Formula  Space group  Case  Functional  Electron affinity [eV]
orthorhombic LaSi2P6(0 1 0) surface  Cmc21, orthorhombic  terminated by 3 P, with LaP3 beneath, from the bulk band edges  HSE06  3.8
trigonal Ba3P6O6N8(11-21) surface  P-3, trigonal  N-terminated, with P beneath, from the bulk band edges  r2SCAN  0.9
natisite-type Na2TiGeO5(0 0 1) surface  -  terminated by a half-occupied layer of Na, with O beneath, from the bulk band edges  HSE06  -0.9
orthorhombic potassium vanadium trioxide(1 0 0) surface  Pbcm, orthorhombic  K-terminated, with O beneath, from the bulk band edges  r2SCAN  1.9